| compound | case | method | remark | shortest Hf–O bond length [Å] | maximum bond distance r_max(Hf–O) [Å] | minimum Hf–F bond distance to the adsorbed species [Å] | d_max(Hf–F_ads) [Å] |
|---|---|---|---|---|---|---|---|
| clean m-HfO₂(1̄11) | surface Hf atom (bonded to 6 O, and to 2 F of the adsorbate; 1.3 Å below the adsorbate-free surface's top heavy atom) beside the adsorbed product of the step MoF6 → MoF5* + F*, at a coverage of 0.76/nm² | r2SCAN+rVV10 | the product may have lower forms | 2.10 | 2.23 | 2.08 | 2.61 |